DFT results

r2SCAN meta-GGA predicts that NaBa3SbO6 (space group R-3c) (at 600 K) has an upper cut-off frequency enclosing 50% of the integrated spectral thermal conductivity κ(ω) of 46 cm-1 and an upper cut-off frequency enclosing 90% of the integrated spectral thermal conductivity κ(ω) of 150 cm-1.

r2SCAN+U predicts that Sr3Fe3SbSi2O14 (space group P321) (at 300 K) has an upper cut-off frequency enclosing 50% of the integrated spectral thermal conductivity κ(ω) of 77 cm-1 and an upper cut-off frequency enclosing 90% of the integrated spectral thermal conductivity κ(ω) of 333 cm-1.

r2SCAN meta-GGA gives Ba2Nb2O7 (space group C2/m) (at 300 K) an upper cut-off frequency enclosing 50% of the integrated spectral thermal conductivity κ(ω) of 38 cm-1 and an upper cut-off frequency enclosing 90% of the integrated spectral thermal conductivity κ(ω) of 183 cm-1.

r2SCAN meta-GGA gives alpha-hafnium metal (at 300 K) an upper cut-off frequency enclosing 50% of the integrated spectral thermal conductivity κ(ω) of 94 cm-1 and an upper cut-off frequency enclosing 90% of the integrated spectral thermal conductivity κ(ω) of 121 cm-1.

r2SCAN+rVV10 gives CaMg2Sb2 (space group P-3m1) (at 600 K) an upper cut-off frequency enclosing 50% of the integrated spectral thermal conductivity κ(ω) of 48 cm-1 and an upper cut-off frequency enclosing 90% of the integrated spectral thermal conductivity κ(ω) of 99 cm-1.

r2SCAN meta-GGA gives CrOSe (space group C2/m) (at 600 K) an upper cut-off frequency enclosing 50% of the integrated spectral thermal conductivity κ(ω) of 66 cm-1 and an upper cut-off frequency enclosing 90% of the integrated spectral thermal conductivity κ(ω) of 190 cm-1.

r2SCAN+U predicts that Ba3CrNb2O9 (space group P-3m1) (at 600 K) has an upper cut-off frequency enclosing 50% of the integrated spectral thermal conductivity κ(ω) of 65 cm-1 and an upper cut-off frequency enclosing 90% of the integrated spectral thermal conductivity κ(ω) of 292 cm-1.

r2SCAN meta-GGA predicts that SrIn2O4 (space group Pnma) (at 600 K) has an upper cut-off frequency enclosing 50% of the integrated spectral thermal conductivity κ(ω) of 73 cm-1 and an upper cut-off frequency enclosing 90% of the integrated spectral thermal conductivity κ(ω) of 169 cm-1.

r2SCAN+rVV10 predicts that Ba2Se3 (space group Cmc21) (at 300 K) has an upper cut-off frequency enclosing 50% of the integrated spectral thermal conductivity κ(ω) of 31 cm-1 and an upper cut-off frequency enclosing 90% of the integrated spectral thermal conductivity κ(ω) of 114 cm-1.

r2SCAN+U predicts that MnPt3O6 (space group Cmmm) (at 300 K) has an upper cut-off frequency enclosing 50% of the integrated spectral thermal conductivity κ(ω) of 66 cm-1 and an upper cut-off frequency enclosing 90% of the integrated spectral thermal conductivity κ(ω) of 175 cm-1.

r2SCAN meta-GGA gives Ta2FePtSn2 (space group I-42d) (at 600 K) an upper cut-off frequency enclosing 50% of the integrated spectral thermal conductivity κ(ω) of 56 cm-1 and an upper cut-off frequency enclosing 90% of the integrated spectral thermal conductivity κ(ω) of 126 cm-1.

r2SCAN meta-GGA gives Ga3AlO6 (space group P-1) (at 600 K) an upper cut-off frequency enclosing 50% of the integrated spectral thermal conductivity κ(ω) of 75 cm-1 and an upper cut-off frequency enclosing 90% of the integrated spectral thermal conductivity κ(ω) of 200 cm-1.

r2SCAN meta-GGA gives RbPd2O3 (space group R-3m) (at 300 K) an upper cut-off frequency enclosing 50% of the integrated spectral thermal conductivity κ(ω) of 95 cm-1 and an upper cut-off frequency enclosing 90% of the integrated spectral thermal conductivity κ(ω) of 267 cm-1.

r2SCAN+U predicts that Mg5NiO6 (space group C2/m) (at 300 K) has an upper cut-off frequency enclosing 50% of the integrated spectral thermal conductivity κ(ω) of 106 cm-1 and an upper cut-off frequency enclosing 90% of the integrated spectral thermal conductivity κ(ω) of 353 cm-1.

r2SCAN+rVV10 predicts that AuGaSe2 (space group Cc) (at 300 K) has an upper cut-off frequency enclosing 50% of the integrated spectral thermal conductivity κ(ω) of 20 cm-1 and an upper cut-off frequency enclosing 90% of the integrated spectral thermal conductivity κ(ω) of 104 cm-1.

r2SCAN meta-GGA gives molybdenum (space group Im-3m) (at 300 K) an upper cut-off frequency enclosing 50% of the integrated spectral thermal conductivity κ(ω) of 138 cm-1 and an upper cut-off frequency enclosing 90% of the integrated spectral thermal conductivity κ(ω) of 208 cm-1.